{"compound": "Ni₅Al₃", "space_group": "Cmmm", "system": "0.2 at.% Ni excess, a < b", "method": "r2SCAN + transition-state theory with r2SCAN vibrations", "remark": "this method missed its lab check on diffusion in compounds; a lower path may exist", "diffusion activation energy Q of Al in the c direction at 300 °C (net atomic transport, not tracer) [eV]": 2.70, "log₁₀ of the c-axis Al diffusivity for net mass transport (not the tracer diffusivity) in cm²/s at 100 °C": -38.7, "log₁₀ of the c-axis Al diffusivity for net mass transport (not the tracer diffusivity) in cm²/s at 300 °C": -25.9, "log₁₀ of the c-axis Al diffusivity for net mass transport (not the tracer diffusivity) in cm²/s at 400 °C": -22.4, "frequency factor D_0 for net transport of aluminum along c, as distinct from tracer diffusion [cm²/s]": 0.006, "activation volume of the non-tracer, net-transport diffusivity of Al in the [001] direction [atomic volumes]": 0.69}
{"compound": "Cu3Al", "space_group": "Pmmn", "system": "stoichiometric crystal, with the a axis shorter than b", "method": "RPBE + transition-state theory with r2SCAN vibrations", "remark": "the same calculation in r2SCAN missed its lab check on diffusion in compounds; leaves out a mechanism that could be faster; a lower path may exist", "activation energy for net-transport (not tracer) diffusion of Al along the a axis at 300 °C [eV]": 1.88, "log₁₀(D_a / cm² s⁻¹) for net Al transport at 100 °C (non-tracer)": -26.8, "log₁₀(D_a / cm² s⁻¹) for net Al transport at 300 °C (non-tracer)": -18.0, "log₁₀(D_a / cm² s⁻¹) for net Al transport at 400 °C (non-tracer)": -15.5}